Computed values

| formula | symmetry | case | theory | remark | result |
|---|---|---|---|---|---|
| Ga2PdCo2IrMn2 | #115 | - | r2SCAN | - | lattice constant a 4.210 Å; lattice constant c 5.906 Å; density 10.56 g/cm³; mean distance to the nearest neighbour 2.566 Å; shortest distance from Pd to its first shell of neighbours 2.576 Å; longest distance from Pd to its first shell of neighbours 2.582 Å |
| LiGeP | R3m | - | HSE06 | - | mean electron mass 0.30 electron masses |
| V3WS2Se6 | #156 | using the WMo3S2Se6 cell parameters | rev-vdW-DF2 | - | density of states within about 0.4 eV of the Fermi level 0.440 states/eV per atom; spin polarisation near the Fermi level -14.82 %; largest spin moment on one atom 0.829 μB |
| TeSe | P1 | -1% uniaxial strain along [100] | rev-vdW-DF2 | doubtful: it relaxed to a cell whose proportions differ from the given one's by over 8% | energy relative to the unstrained cell 0.284 meV/atom; uniaxial stress, positive in tension -0.282 GPa |
| C10H12As2O8S2 | #2 | - | r2SCAN | doubtful: it includes the strain energy of another functional's geometry | energy of formation -0.40 eV per atom |
| ZrSn2S3Te3 | #156 | +0.8% [11-20] uniaxial strain | mTASK | - | density of states within about 0.2 eV of the Fermi level 0.146 states/eV per atom |
| Pb2KCsAs2 | #156 | - | HSE06 | - | mean electron mass 0.35 electron masses |
| SnAu4La | #216 | - | r2SCAN | - | density of states within about 0.2 eV of the Fermi level 0.373 states/eV per atom |